Computed values

coincidence interface of Ir(111) with Si-terminated 3C-SiC(111), lattices matched 4:3 by surface cells, in-plane rotation 30°, SiC lattice strained to fit by 1.9% and 1.9% | r²SCAN (remark: an idealized interface) | nearest-neighbor Ir-C distance across the interface: 2.82 angstrom | nearest-neighbor Ir-Si distance across the interface: 2.41 angstrom